Computed values

Calculations on Ca1 La1 O4 Sc1 [I4mm, No. 107] with MACE-MPA-0 (machine-learned potential) yield a heat of formation of -3.41 eV atom⁻¹. With DFT-LDA, we obtain for ZrNbC [P2/m] a heat of formation of -0.57 eV atom⁻¹. Calculations on Ge2 Si4 Ta3 [C2, No. 5] with GGA-PBE yield a heat of formation of -0.37 eV atom⁻¹. With PW91, we obtain for Ge2 Nb1 Si2 Ti1 [F222, No. 22] (remark: doubtful: it includes the strain energy of another functional's geometry) a heat of formation of -0.42 eV atom⁻¹. With PBE+D3(BJ), we obtain for lanthanum lutetium oxide (LaLuO3) [P3m1, No. 156] a heat of formation of -3.56 eV atom⁻¹. Calculations on HfZr3N4 [C2/m] with GGA-PBEsol yield a heat of formation of -1.92 eV atom⁻¹. Calculations on Ni1 Pd2 Pt1 Si4 [Pm, No. 6] with DFT-LDA yield a heat of formation of -0.62 eV atom⁻¹. With PET-MAD-S 1.6 (machine-learned potential), we obtain for Br3 Cd2 I1 [P-6m2, No. 187] a heat of formation of -0.86 eV atom⁻¹. With DFT-LDA, we obtain for SrAl2ZrO6 [P4/mmm] (remark: doubtful: it includes the strain energy of another functional's geometry) a heat of formation of -3.36 eV atom⁻¹. Calculations on Ge1 Sn1 [R-3m, No. 166] with r2SCAN+rVV10 (remark: doubtful: it includes the strain energy of another functional's geometry) yield a heat of formation of 0.14 eV atom⁻¹. With GGA-PBE, we obtain for Be3 Mg1 O4 [Amm2, No. 38] a heat of formation of -2.61 eV atom⁻¹. Calculations on TaPtTe4 [P2/m] with r2SCAN+rVV10 yield a heat of formation of -0.28 eV atom⁻¹. With LAK, we obtain for Si1 Sn1 [P63mc, No. 186] (remark: doubtful: it includes the strain energy of another functional's geometry) a heat of formation of 0.21 eV atom⁻¹. With PBEsol+D3(BJ), we obtain for anticotunnite sodium monosulfide a heat of formation of -1.17 eV atom⁻¹. Experiment gives Na2S (cubic, Fm-3m) a formation enthalpy of -372 kJ/mol (298 K). Calculations on Sc2TaNbO8 [P2] with GGA-PBE (remark: doubtful: it includes the strain energy of another functional's geometry) yield a heat of formation of -3.14 eV atom⁻¹. With SevenNet-0 (machine-learned potential), we obtain for Al1 Cu1 O6 Ti2 [P4/mmm, No. 123] a heat of formation of -1.91 eV atom⁻¹. With GGA-PBE, we obtain for Ag2 As1 Li2 Sb3 Sn2 [Fmm2, No. 42] a heat of formation of -0.16 eV atom⁻¹. With SevenNet-0 (machine-learned potential), we obtain for Fe6 Sc1 Sn6 [P6/mmm, No. 191] a heat of formation of -0.16 eV atom⁻¹. Calculations on Co2NiAl4 [Cm] with r2SCAN+rVV10 (remark: doubtful: it includes the strain energy of another functional's geometry) yield a heat of formation of -0.44 eV atom⁻¹. Calculations on CoNiB [Fmmm] with DFT-LDA (remark: doubtful: it includes the strain energy of another functional's geometry) yield a heat of formation of -0.37 eV atom⁻¹. With GGA-PBE, we obtain for Al8 Cu3 Pt1 [C2, No. 5] a heat of formation of -0.31 eV atom⁻¹. Calculations on PbZnGeS4 [R3m] with MACE-MPA-0 (machine-learned potential) (remark: doubtful: it includes the strain energy of another functional's geometry) yield a heat of formation of -0.27 eV atom⁻¹. Calculations on Co1 Mg2 [P-3m1, No. 164] with r²SCAN (remark: doubtful: it includes the strain energy of another functional's geometry) yield a heat of formation of 0.22 eV atom⁻¹. Calculations on Bi4 Ca1 Mg4 Sr1 [P2/m, No. 10] with GGA-PBE (remark: doubtful: it includes the strain energy of another functional's geometry) yield a heat of formation of -0.54 eV atom⁻¹. With PET-OMAD-S (machine-learned potential), we obtain for C1 N5 Nb5 Ta1 [P3m1, No. 156] a heat of formation of -1.10 eV atom⁻¹. Calculations on Ge1 O8 Si2 Zr1 [C2, No. 5] with MACE-MPA-0 (machine-learned potential) yield a heat of formation of -2.71 eV atom⁻¹. Calculations on B2 N1 P1 [P-4m2, No. 115] with PET-OMAD-S (machine-learned potential) yield a heat of formation of -0.38 eV atom⁻¹. Calculations on Bi3 Sb3 Se2 Te4 [P3m1, No. 156] with MACE-MPA-0 (machine-learned potential) (remark: doubtful: it includes the strain energy of another functional's geometry) yield a heat of formation of -0.18 eV atom⁻¹. With GGA-PBEsol, we obtain for NbMoN2 [P3m1] (remark: doubtful: it includes the strain energy of another functional's geometry) a heat of formation of -0.93 eV atom⁻¹. Calculations on Hf1 N2 Zr1 [P4mm, No. 99] with rSCAN (remark: doubtful: it includes the strain energy of another functional's geometry) yield a heat of formation of -2.00 eV atom⁻¹. With GGA-PBEsol, we obtain for Se5 Ta1 V1 [I4mm, No. 107] a heat of formation of -0.17 eV atom⁻¹. Calculations on HfMoC2 [R-3m] with GGA-PBE yield a heat of formation of -0.50 eV atom⁻¹.